Sr2InSn4 (P21/m); r2SCAN; mean Bader charge on strontium atoms 1.36 e; mean Bader charge on indium atoms -0.19 e; mean Bader charge on tin atoms -0.64 e